Cr4BC (space group Fdd2) | revTPSS (remark: doubtful: it includes the strain energy of another functional's geometry) | ΔE_mix vs. Fddd Cr₂B and Fddd Cr₂C: -18.98 meV/atom